At the HSE06 hybrid DFT level, orthorhombic KSrP in Pnma shows a calculated lowest direct bandgap of 2.20 eV.
At the r2SCAN+DMFT at 600 K with U = 5 eV and a fixed double counting, paramagnetic level, orthorhombic Mn5B6 in Cmmm (u: 5.0, double counting: fixed, bands: r2scan, kelvin: 600) shows a PM-state E_gap (DMFT) of 0.0 eV and a maximum single-axis long-lived local moment of the paramagnetic phase from DMFT of 1.23 Bohr magnetons.
At the r2SCAN meta-GGA level, the monoclinic Y3Ni3Ga8 (20-1) surface in Cm (NM calculation) shows a γ_surf of 1.27 J/m^2.
At the r2SCAN meta-GGA level, the orthorhombic MoIrSi (111) surface in Pnma shows an electron work function of 4.54 eV.
At the r2SCAN+U level, monoclinic iron(III) titanate (Fe2TiO5) in C2/c shows a net magnetic moment μ of 0.00 μ_B/atom.
According to r2SCAN meta-GGA, monoclinic Ni2Ta8O15 in C2/c has a maximum magnetic moment on an individual atom of 0.21 Bohr magnetons and a saturation magnetic polarisation Js of 0.00 T.
According to r2SCAN meta-GGA, LiSm2Ir2 in Immm has a cell volume per atom of 20.7 Å3/atom.
At the AFQMC on cohesion (with the RPA's size correction) level, cubic NaSrP in F-43m shows an atomisation energy per atom calculated with AFQMC of 3.02 eV/atom and a correlation fraction of the cohesive energy (E_coh^corr/E_coh) of 40 %.
According to r2SCAN+rVV10, orthorhombic RaBiO2Br in Cmcm has a net magnetic moment μ of 0.00 μ_B/atom.
According to r2SCANh, MgB12C2 in Imma has a calculated energy band gap of 2.95 eV.
According to DFT (PBEsol), rhombohedral CaTaN2 in R-3m has a cell volume per atom of 11.8 Å3/atom.
According to r2SCAN+rVV10, the (100) surface of orthorhombic SiS2 in Ibam has a γ_surf of 0.13 J/m^2.
At the r2SCAN meta-GGA level, CaFe2O4-type BaGd2O4 shows a ΔHf of -3.48 eV/atom.
According to r2SCAN meta-GGA, the orthorhombic MgCoNi (100) surface in Amm2 has a γ_surf of 1.83 J/m^2.
At the rev-vdW-DF2 level, tetradymite (Bi2Te2S) in R-3m shows a ΔHf of -0.30 eV/atom.
According to r2SCAN+U, SrV4O8 in P21/c has a maximum magnetic moment on an individual atom of 1.45 Bohr magnetons, a saturation magnetic polarisation Js of 0.48 T and a lowest energy among non-FM spin configurations, referenced to FM of 10 meV per magnetic atom.
At the r2SCAN+U level, BaTe2O6 in Cmcm shows a net magnetic moment μ of 0.00 μ_B/atom.
At the HSE06, with r2SCAN's spin-orbit correction level, rhombohedral ScIn3S6 in R3 shows a calculated bandgap of the PV cell absorber of 2.30 eV.
At the AFQMC on the volume (against r2SCAN) level, cubic AcAlO3 in Pm-3m shows a relative AFQMC correction to the equilibrium volume of 0.0 %.
At the r2SCAN meta-GGA level, the L12 Cu3Au (111) surface shows a γ_surf of 1.33 J/m^2.
According to an optimally tuned hybrid with spin-orbit coupling, trigonal LaAgZnAs2 in P3m1 has a calculated energy band gap of 0.60 eV.
According to G0W0 with the Wannier-Mott model (from r2SCAN), orthorhombic ordered Mg0.25Cd0.75Te in Amm2 (remark: with the binding by the Wannier-Mott model) has a calculated optical bandgap at the G0W0/BSE level of 2.10 eV.
At the r2SCAN meta-GGA level, orthorhombic scandium sesquiselenide (Sc2Se3) in Fddd shows a cell volume per atom of 24.2 Å3/atom.
At the AFQMC on cohesion (with the RPA's size correction) level, β-Mg3As2 in P-3m1 shows an atomisation energy per atom calculated with AFQMC of 2.89 eV/atom and a correlation fraction of the cohesive energy (E_coh^corr/E_coh) of 44 %.